We ran SevenNet-l3i5 (machine-learned potential) on ordered Ca2Al1.5Ga0.5O5 (C2/m) and found that its bulk modulus is 122 GPa.
We ran PET-OMAD-S (machine-learned potential) on BaPdGaSi2 (I4mm) and found that its bulk modulus is 75 GPa.
We ran DFT-PBEsol on CsAlH4 (F-43m) and found that its bulk modulus is 9 GPa.
We ran DFT-PBEsol on WCo3AlCu (I4/mmm) and found that its bulk modulus is 220 GPa.
When NaClF6 (R-3) is calculated with PET-MAD-S 1.6 (machine-learned potential), the bulk modulus is 23 GPa.
We ran PET-OMAD-S (machine-learned potential) on BeZn3S4 (P-4m2) and found that its bulk modulus is 80 GPa.
When Ca4ZnCuO6 (C2/m) is calculated with SevenNet-l3i5 (machine-learned potential), the bulk modulus is 103 GPa.
We ran DFT-PBEsol on RuZn2Ge (P63/mmc) and found that its bulk modulus is 140 GPa.
We ran DFT-PBEsol on In3AlGa3SbAs6 (Cm) and found that its bulk modulus is 59 GPa.
We ran DFT-PBEsol on CsLaTeSe (R3m) and found that its bulk modulus is 30 GPa.
We ran PET-OMat-S (machine-learned potential) on Ag3ScIn2Se6 (C2/m) and found that its bulk modulus is 43 GPa.
We ran DFT-PBEsol on ordered Rb0.5Cs2.5P (P3m1) and found that its bulk modulus is 12 GPa.
When Rb3AgI4 (Cmmm) is calculated with PET-OMat-S (machine-learned potential), the bulk modulus is 6 GPa.
We ran PET-MAD-S 1.6 (machine-learned potential) on Ca3PdAg2 (P4/mmm) and found that its bulk modulus is 48 GPa.
We ran MACE-MPA-0 (machine-learned potential) on Co2PdSn4 (R-3m) and found that its bulk modulus is 99 GPa.
We ran MACE-MPA-0 (machine-learned potential) on CaRh2O6 (P-31m) and found that its bulk modulus is 93 GPa.
We ran PET-OMat-S+D3(BJ) (machine-learned potential) on Cu2MnSiSe2Te2 (Fmm2) and found that its bulk modulus is 62 GPa.
We ran DFT-PBEsol on Cu8Ga (I4/mmm) and found that its bulk modulus is 161 GPa.
We ran SevenNet-0 (machine-learned potential) on Ni3In2Te2 (R-3m) and found that its bulk modulus is 54 GPa.
When Ga7P6Sb (R3m) is calculated with SevenNet-l3i5 (machine-learned potential), the bulk modulus is 67 GPa.
We ran DFT-PBEsol on NbNiCu2 (P4mm) and found that its bulk modulus is 186 GPa.
We ran rVV10 on HfWSe4 (C2/m) and found that its bulk modulus is 40 GPa.
When SnGe4Si (P3m1) is calculated with GFN1-xTB (tight binding), the bulk modulus is 67 GPa.
When ordered AlP0.4As0.4Sb0.2 (I-4m2) is calculated with DFT-PBEsol, the bulk modulus is 73 GPa.
When ZrAuF6 (P-1) is calculated with rVV10, the bulk modulus is 27 GPa.
We ran Stillinger-Weber (force field) on ordered CdS0.4Se0.2Te0.4 (I-4m2) and found that its bulk modulus is 50 GPa.
When AlBiCl6 (P312) is calculated with SevenNet-0+D3(BJ) (machine-learned potential), the bulk modulus is 13 GPa.
When BaRhSiO6 (P312) is calculated with hybrid DFT (HSE06), the bulk modulus is 114 GPa.
We ran GFN1-xTB (tight binding) on B3N2As (C222) and found that its bulk modulus is 260 GPa.
When Ta3W2Mo (P4/mmm) is calculated with EAM (force field), the bulk modulus is 234 GPa.
We ran AFQMC on zinc-blende GaP (F-43m) and found that its bulk modulus is 94 GPa. Measurements on GaP (F-43m) find a bulk modulus of 87.4 GPa (zincblende, EXAFS).
We ran PET-OMAD-S (machine-learned potential) on Ca2Pd3Sn2 (R3m) and found that its bulk modulus is 76 GPa.